tetragonal YNi2Ge2 (space group I4/mmm, No. 139) | LAK (remark: not checked against measurements) | combined area of the spin-up and spin-down Fermi surfaces 27.4 Å⁻² | average carrier speed at the Fermi level 5.45 ×10⁵ m/s | DOS at EF 0.603 states/(eV atom)
L12 trinickel silicide | GGA-PBEsol (remark: not checked against measurements) | combined area of the spin-up and spin-down Fermi surfaces 11.6 Å⁻² | average carrier speed at the Fermi level 1.79 ×10⁵ m/s | DOS at EF 0.539 states/(eV atom)
hexagonal LuPdAl (space group P-62m, No. 189) | r²SCAN + SOC (remark: not checked against measurements; the lattice has imaginary phonons at 295 K in one or more functionals) | combined area of the spin-up and spin-down Fermi surfaces 24.5 Å⁻² | average carrier speed at the Fermi level 5.62 ×10⁵ m/s | DOS at EF 0.569 states/(eV atom)
cubic LiRuGa2 (space group Fm-3m, No. 225) | GGA-PBEsol (remark: not checked against measurements) | combined area of the spin-up and spin-down Fermi surfaces 35.4 Å⁻² | average carrier speed at the Fermi level 7.77 ×10⁵ m/s | DOS at EF 0.404 states/(eV atom)
monoclinic NbRh (space group P2/m, No. 10) | r²SCAN + SOC (remark: not checked against measurements; the lattice has imaginary phonons at 295 K in one or more functionals) | combined area of the spin-up and spin-down Fermi surfaces 38.7 Å⁻² | average carrier speed at the Fermi level 4.69 ×10⁵ m/s | DOS at EF 0.956 states/(eV atom)
CsCl-type MgRh (space group Pm-3m) | r²SCAN + SOC (remark: not checked against measurements) | combined area of the spin-up and spin-down Fermi surfaces 39.3 Å⁻² | average carrier speed at the Fermi level 8.07 ×10⁵ m/s | DOS at EF 0.452 states/(eV atom)
ScCu2Si2 (space group I4/mmm) | LAK (remark: not checked against measurements) | combined area of the spin-up and spin-down Fermi surfaces 16.6 Å⁻² | average carrier speed at the Fermi level 7.87 ×10⁵ m/s | DOS at EF 0.197 states/(eV atom)
Li2IrIn (space group F-43m) | HSE06 hybrid DFT (remark: not checked against measurements) | combined area of the spin-up and spin-down Fermi surfaces 27.0 Å⁻² | average carrier speed at the Fermi level 10.1 ×10⁵ m/s | DOS at EF 0.261 states/(eV atom)
L12 Zr3Al | HSE06 hybrid DFT (remark: not checked against measurements) | combined area of the spin-up and spin-down Fermi surfaces 20.9 Å⁻² | average carrier speed at the Fermi level 4.69 ×10⁵ m/s | DOS at EF 0.591 states/(eV atom)
Ni2In3 (space group P-3m1) | RPBE (remark: not checked against measurements) | combined area of the spin-up and spin-down Fermi surfaces 20.3 Å⁻² | average carrier speed at the Fermi level 7.23 ×10⁵ m/s | DOS at EF 0.363 states/(eV atom)
LiC6 (space group P6/mmm) | GGA-PBEsol (remark: not checked against measurements) | combined area of the spin-up and spin-down Fermi surfaces 24.2 Å⁻² | average carrier speed at the Fermi level 8.54 ×10⁵ m/s | DOS at EF 0.160 states/(eV atom)
eta2-CuAl (space group C2/m, No. 12) | r2SCAN meta-GGA (remark: not checked against measurements) | combined area of the spin-up and spin-down Fermi surfaces 25.0 Å⁻² | average carrier speed at the Fermi level 11.6 ×10⁵ m/s | DOS at EF 0.193 states/(eV atom)
purple gold (AuAl2) | r²SCAN + SOC (remark: not checked against measurements) | combined area of the spin-up and spin-down Fermi surfaces 27.2 Å⁻² | average carrier speed at the Fermi level 11.5 ×10⁵ m/s | DOS at EF 0.289 states/(eV atom)
full-Heusler LiIrGa2 | TASK (remark: not checked against measurements) | combined area of the spin-up and spin-down Fermi surfaces 36.3 Å⁻² | average carrier speed at the Fermi level 10.4 ×10⁵ m/s | DOS at EF 0.322 states/(eV atom)
6R-calcium disilicide | RPBE (remark: not checked against measurements) | combined area of the spin-up and spin-down Fermi surfaces 6.73 Å⁻² | average carrier speed at the Fermi level 6.22 ×10⁵ m/s | DOS at EF 0.162 states/(eV atom)
B20 rhodium monosilicide | LAK (remark: not checked against measurements) | combined area of the spin-up and spin-down Fermi surfaces 3.94 Å⁻² | average carrier speed at the Fermi level 3.35 ×10⁵ m/s | DOS at EF 0.123 states/(eV atom)
hcp elemental magnesium | HSE06 hybrid DFT (remark: not checked against measurements) | combined area of the spin-up and spin-down Fermi surfaces 29.9 Å⁻² | average carrier speed at the Fermi level 12.7 ×10⁵ m/s | DOS at EF 0.356 states/(eV atom)
hexagonal LuRh3B2 (space group P6/mmm, No. 191) | RPBE (remark: not checked against measurements) | combined area of the spin-up and spin-down Fermi surfaces 23.7 Å⁻² | average carrier speed at the Fermi level 5.92 ×10⁵ m/s | DOS at EF 0.374 states/(eV atom)
C15 ZrMo2 (space group Fd-3m) | GGA-PBEsol (remark: not checked against measurements) | combined area of the spin-up and spin-down Fermi surfaces 26.8 Å⁻² | average carrier speed at the Fermi level 6.13 ×10⁵ m/s | DOS at EF 0.529 states/(eV atom)
cubic Li2RhGa (space group F-43m, No. 216) | LAK (remark: not checked against measurements) | combined area of the spin-up and spin-down Fermi surfaces 32.4 Å⁻² | average carrier speed at the Fermi level 8.84 ×10⁵ m/s | DOS at EF 0.306 states/(eV atom)
hexagonal Ru2B3 (space group P6_3/mmc, No. 194) | GGA-PBEsol (remark: not checked against measurements) | combined area of the spin-up and spin-down Fermi surfaces 20.8 Å⁻² | average carrier speed at the Fermi level 6.97 ×10⁵ m/s | DOS at EF 0.193 states/(eV atom)
tetragonal CaNi2P2 (space group I4/mmm, No. 139) | RPBE (remark: not checked against measurements) | combined area of the spin-up and spin-down Fermi surfaces 24.2 Å⁻² | average carrier speed at the Fermi level 5.09 ×10⁵ m/s | DOS at EF 0.448 states/(eV atom)
hexagonal HfBe2 (space group P6/mmm, No. 191) | r2SCAN meta-GGA (remark: not checked against measurements; the lattice has imaginary phonons at 295 K in one or more functionals) | combined area of the spin-up and spin-down Fermi surfaces 33.8 Å⁻² | average carrier speed at the Fermi level 5.69 ×10⁵ m/s | DOS at EF 0.493 states/(eV atom)
L21 Au2ScAl | HSE06 hybrid DFT (remark: not checked against measurements; the lattice has imaginary phonons at 295 K in one or more functionals) | combined area of the spin-up and spin-down Fermi surfaces 28.5 Å⁻² | average carrier speed at the Fermi level 9.34 ×10⁵ m/s | DOS at EF 0.387 states/(eV atom)